First-principles data

At the r²SCAN level, Pd2Nd2O5 [P4_2/m, no. 84] shows a κ_L along the highest-κ direction at 300 K (r2SCAN, BTE) of 9.63 W/(m K).